Computed values

When calcium boride (Pm-3m) is calculated with HSEsol, the formation energy is -0.42 eV/atom. In experiments on it, the formation enthalpy is -28.6 kcal/mol (298 K).
When BaLiB9O15 (R-3c) (using the r²SCAN-relaxed structure) is calculated with r2SCANh, the theoretical Eg^dir is 7.10 eV.
When TlAsSe2 (P21/c) is calculated with PBE0 (remark: it relaxed far from the starting structure), the formation energy is -0.27 eV/atom.
We ran rVV10 on gadolinium orthoaluminate perovskite and found that its C33 is 354 GPa, its C44 is 131 GPa and its C66 is 145 GPa.